{"formula": "indium gallium zinc oxide (InGaZnO₄)", "sg": "P2/m", "case": "Se_O defect, Ga and Zn ordered in rows, charge +2, on the O site with 2 Ga at 1.90 Å and 2 Zn at 1.99 to 2.34 Å, atom: O with 1 Se at 1.84 Å and 2 In at 2.16 to 2.48 Å, 1.8 Å from the defect", "xc": "r2SCAN ΔSCF", "remark": "such values missed their lab check", "O 1s core-level shift relative to the same site in the perfect crystal [eV]": 1.83, "O 1s binding energy minus its site-averaged value in the defect-free lattice [eV]": 1.60, "O 1s initial-state CLS vs. the equivalent site in defect-free bulk [eV]": 2.06, "ΔE_B(O 1s) due to final-state effects (vs. the same site in the pristine host) [eV]": -0.23}
{"formula": "OH-terminated α-cristobalite SiO₂(101) bearing 4.9 single Si–OH groups per square nanometer", "case": "O atom (in C3H9O3Si; bonded to 2 O) of the adsorbed product of the step O-SiMe3* + O3 → O-SiMe2(CH2-OOOH)* (earlier: SiMe3(NMe2) binds at O-H and loses NMe2 as HNMe2), surface coverage 0.61 nm⁻²", "xc": "r2SCAN ΔSCF on r2SCAN+rVV10 geometries", "remark": "not checked against measurements; the product may have lower forms; less sure, as electrons probably drifted into a level that the hole pulls down", "core-level O 1s binding-energy shift (relative to O bonded to 2 O in gaseous O3) [eV]": -6.80, "final-state (screening) part of the O 1s shift (relative to O bonded to 2 O in gaseous O3) [eV]": -2.26}
{"formula": "amorphous HfO₂ with 6.7 OH groups/nm²", "case": "O atom (bonded to C and Hf, and to Hf of the surface; accepting an H bond from O; one of 3 alike) of intact adsorbed Hf(OMe)4, surface coverage 0.84 nm⁻²", "xc": "r2SCAN ΔSCF on r2SCAN+rVV10 geometries", "remark": "not checked against measurements; one small patch, and a learned potential made the glass", "E_B(O 1s) − E_B(O 1s of O bonded to C and Hf in Hf(OMe)4 gas) [eV]": -1.07, "initial-state part of the O 1s shift (relative to O bonded to C and Hf in gaseous Hf(OMe)4) [eV]": 0.22, "final-state (screening) part of the O 1s shift (relative to O bonded to C and Hf in gaseous Hf(OMe)4) [eV]": -1.29}
{"formula": "amorphous indium gallium zinc oxide with an atomic ratio of In:Ga:Zn = 2:1:2", "case": "O atom (neighbours Zn at 1.95 Å (which has 4 O), In at 2.09 Å (6 O), In at 2.16 Å (6 O), In at 2.26 Å (6 O)), defect-free quenched configuration #2", "xc": "LAK ΔSCF on r2SCAN geometries", "remark": "not checked against measurements; a learned potential made the glass", "ΔE_B(O 1s) with respect to the pristine-film O average [eV]": -0.06}
{"formula": "amorphous Al2O3 on amorphous InGaZn4O7", "case": "O atom (bonded to 2 Al at 1.80 to 1.88 Å and 1 Zn at 1.90 Å; 2.8 Å from the defect's centre; 0.1 Å into the amorphous InGaZn4O7 from the interface) at C on O's site with added H (charge +4; spin moment 1 μB; 1.6 Å into the amorphous InGaZn4O7 from the interface) in a stack", "xc": "PBEsol ΔSCF on HSE06 geometries", "remark": "atoms' shifts narrowly missed their lab check; one small model of the interface; the mean of any spin-split line; includes a wider rearrangement of the stack; a lower structure may be missing", "ΔBE (O 1s, same atom, with defect minus without) [eV]": 0.46}
{"formula": "dimerized Si(100) (2×1) fully covered by OH/H pairs, one per dimer, with the OH groups in line along one side of the row", "case": "O atom (in C2HF3O2; bonded to H and C) of reacted CF3COOH (inserted into a surface Si-Si bond), surface coverage 0.85 nm⁻²", "xc": "HSE06 ΔSCF on r2SCAN+rVV10 geometries", "remark": "not checked against measurements; other products may be lower", "change in oxygen 1s binding energy from that of oxygen bonded to hydrogen and carbon in CF₃COOH vapor [eV]": -3.64}
{"formula": "amorphous In-Ga-Zn oxide (In:Ga:Zn = 10:1:1)", "case": "O atom (neighbours In at 2.04 Å (which has 5 O), In at 2.08 Å (6 O), In at 2.09 Å (5 O)), defect-free, quenched sample 4", "xc": "r2SCAN ΔSCF", "remark": "not checked against measurements; a learned potential made the glass", "ΔE_B(O 1s) with respect to the pristine-film O average [eV]": -0.24}
{"formula": "monoclinic ZrO₂", "case": "Hᵢ–Oᵢ complex, charge +1, on the O site with 3 Zr at 2.05 to 2.16 Å, atom: O with 1 H at 0.98 Å, 3 Zr at 2.20 to 2.31 Å and 2 O at 2.54 to 2.57 Å, 1.0 Å from the defect", "xc": "HSE06 ΔSCF on r2SCAN geometries", "remark": "such values missed their lab check", "O 1s core-level shift relative to the same site in the perfect crystal [eV]": 2.31, "O 1s binding energy minus its site-averaged value in the defect-free lattice [eV]": 2.06}
{"formula": "corundum (Al₂O₃)", "case": "Hᵢ–Oᵢ complex, charge +1, atom: O with 1 O at 1.46 Å and 2 Al at 1.86 to 1.99 Å, part of the defect", "xc": "HSE06 ΔSCF on r2SCAN geometries", "remark": "such values missed their lab check", "O 1s XPS chemical shift relative to the defect-free host [eV]": 2.77}
{"formula": "c-In₂O₃", "case": "W_In–Oᵢ complex, charge +3, on the In site with 6 O at 2.13 to 2.23 Å, atom: O with 1 O at 1.47 Å, 1 W at 2.02 Å and 1 In at 2.23 Å, part of the defect", "xc": "HSE06 ΔSCF on r2SCAN geometries", "remark": "such values missed their lab check", "O 1s XPS chemical shift relative to the defect-free host [eV]": 4.16}
{"formula": "SiO₂/Si(001) (model 3)", "case": "O atom (bonded to 2 Si at 1.63 to 1.65 Å with an angle of 133°; 3.0 Å from the defect's centre; 1.4 Å into the amorphous SiO2 from the interface) at a Si dangling bond (backed by three Si, a centre of the Pb family) with P in place of the Si (charge 0; 0.8 Å into the Si from the interface) in a stack", "xc": "HSE06 ΔSCF", "remark": "atoms' shifts narrowly missed their lab check; one small model of the interface", "ΔBE (O 1s, same atom, with defect minus without) [eV]": 0.04}